First-principles data

- antifluorite Li<sub>2</sub>Te (Fm-3m): r2SCAN+rVV10 net moment 0.0 μB per atom